Task: estimate the r²SCAN result for Rh2NiAl3(110) surface (P4/mmm) (film thickness 4.2 Å).
Answer: mean nearest-neighbour distance 2.486 Å, z_max − z_min of the slab's atomic positions 2.148 Å and minimum atomic pair distance r_min 2.438 Å

Q: What does r²SCAN give for YInSn(11-20) surface (P3m1) (film thickness 4.6 Å)?
A: The mean nearest-neighbour distance is 3.046 Å, the z_max − z_min of the slab's atomic positions is 3.214 Å and the minimum atomic pair distance r_min is 2.935 Å.

Q: What does r²SCAN give for the (001) surface of rock-salt ThN (Fm-3m) (10.2 Å film)?
A: The mean nearest-neighbour distance is 2.401 Å, the z_max − z_min of the slab's atomic positions is 7.617 Å and the minimum atomic pair distance r_min is 2.314 Å.

Q: What does HSE06+D3 give for a sheet of ZrSe2 (R-3m) (2 layers)?
A: The mean nearest-neighbour distance is 2.684 Å, the vertical height h between the lowest and highest atoms is 9.606 Å and the average layer-to-layer distance is 6.476 Å.

Q: What does HSE06 give for Ba2NiN2(001) surface (I4/mmm) (film thickness 18.9 Å)?
A: The mean nearest-neighbour distance is 2.169 Å, the z_max − z_min of the slab's atomic positions is 16.72 Å and the minimum atomic pair distance r_min is 1.738 Å.

Q: What does HSE06 give for ordered AlP0.25As0.25Sb0.5(11-20) surface (P3m1) (film thickness 4.1 Å)?
A: The mean nearest-neighbour distance is 2.442 Å, the z_max − z_min of the slab's atomic positions is 2.911 Å and the minimum atomic pair distance r_min is 2.292 Å.

Task: estimate the r²SCAN result for HfTiPdCu(110) surface (P4mm) (film thickness 4.5 Å).
Answer: mean nearest-neighbour distance 2.511 Å, z_max − z_min of the slab's atomic positions 2.248 Å and minimum atomic pair distance r_min 2.454 Å

Q: What does HSE06+D3 give for a nanosheet of ordered Sn0.5Ge0.5Se2 (C2/c) (2-layer)?
A: The mean nearest-neighbour distance is 2.577 Å, the vertical height h between the lowest and highest atoms is 9.408 Å and the average layer-to-layer distance is 6.322 Å.

Task: estimate the r²SCAN result for TaVMo(100) surface (P4/nmm) (film thickness 6.2 Å).
Answer: mean nearest-neighbour distance 2.511 Å, z_max − z_min of the slab's atomic positions 4.522 Å and minimum atomic pair distance r_min 2.323 Å

Q: What does PBEsol give for the (11-20) surface of Ir2CoPt (R3m) (4.0 Å film)?
A: The mean nearest-neighbour distance is 2.490 Å, the z_max − z_min of the slab's atomic positions is 2.654 Å and the minimum atomic pair distance r_min is 2.283 Å.

Q: What does r2SCAN+rVV10 give for a nanosheet of Co2TeO3Cl2 (P21/m) (2-layer)?
A: The mean nearest-neighbour distance is 2.027 Å, the vertical height h between the lowest and highest atoms is 16.62 Å and the average layer-to-layer distance is 8.207 Å.

Q: What does PBEsol give for RhCo4(0001) surface (R-3m) (film thickness 10.1 Å)?
A: The mean nearest-neighbour distance is 2.412 Å, the z_max − z_min of the slab's atomic positions is 8.065 Å and the minimum atomic pair distance r_min is 2.382 Å.

Q: What does r²SCAN give for BaScSi(101) surface (P4/nmm) (film thickness 8.0 Å)?
A: The mean nearest-neighbour distance is 2.909 Å, the z_max − z_min of the slab's atomic positions is 6.949 Å and the minimum atomic pair distance r_min is 2.645 Å.

Task: estimate the PBEsol result for a (110)-cut slab of VWFe2 (≈8 Å thick, Fe → Ru substitution at the outermost Fe sites).
Answer: mean nearest-neighbour distance 2.452 Å, vertical height h between the lowest and highest atoms 6.391 Å and distance from a substituent to the closest unsubstituted atom of the slab 2.440 Å

Q: What does r²SCAN give for the (101) face of W2B (tungsten hemiboride) (I4/mcm) (film thickness 5.4 Å)?
A: The mean nearest-neighbour distance is 2.295 Å, the z_max − z_min of the slab's atomic positions is 3.815 Å and the minimum atomic pair distance r_min is 2.277 Å.

Task: estimate the r²SCAN result for the (100) surface of HfNiSi2 (P4/nmm) (7.3 Å film).
Answer: mean nearest-neighbour distance 2.407 Å, z_max − z_min of the slab's atomic positions 5.799 Å and minimum atomic pair distance r_min 2.189 Å

Q: What does r²SCAN give for Ti2As(001) surface (I4/mmm) (film thickness 21.1 Å)?
A: The mean nearest-neighbour distance is 2.606 Å, the z_max − z_min of the slab's atomic positions is 18.62 Å and the minimum atomic pair distance r_min is 2.597 Å.

Task: estimate the r²SCAN result for AuBi(010) surface (Fddd) (film thickness 9.1 Å).
Answer: mean nearest-neighbour distance 2.839 Å, z_max − z_min of the slab's atomic positions 7.204 Å and minimum atomic pair distance r_min 2.782 Å

Task: estimate the r²SCAN result for FeCo4Ni8(100) surface (C2/m) (film thickness 7.8 Å).
Answer: mean nearest-neighbour distance 2.401 Å, z_max − z_min of the slab's atomic positions 7.189 Å and minimum atomic pair distance r_min 2.347 Å

Q: What does r²SCAN give for V2GeO6(100) surface (C2/m) (film thickness 6.9 Å)?
A: The mean nearest-neighbour distance is 1.827 Å, the z_max − z_min of the slab's atomic positions is 6.317 Å and the minimum atomic pair distance r_min is 1.808 Å.

Q: What does r²SCAN give for YNiZn3(001) surface (P21/m) (film thickness 13.0 Å)?
A: The mean nearest-neighbour distance is 2.488 Å, the z_max − z_min of the slab's atomic positions is 11.32 Å and the minimum atomic pair distance r_min is 2.358 Å.

Q: What does r²SCAN give for InSn(110) surface (I41/amd) (film thickness 3.4 Å)?
A: The mean nearest-neighbour distance is 3.018 Å, the z_max − z_min of the slab's atomic positions is 1.214 Å and the minimum atomic pair distance r_min is 3.018 Å.

Task: estimate the r²SCAN result for Pd2Ag7(10-10) surface (P-31m) (film thickness 8.5 Å).
Answer: mean nearest-neighbour distance 2.776 Å, z_max − z_min of the slab's atomic positions 7.080 Å and minimum atomic pair distance r_min 2.697 Å

Q: What does PBEsol give for FeCo2Pt(110) surface (P4mm) (film thickness 7.4 Å)?
A: The mean nearest-neighbour distance is 2.404 Å, the z_max − z_min of the slab's atomic positions is 5.692 Å and the minimum atomic pair distance r_min is 2.301 Å.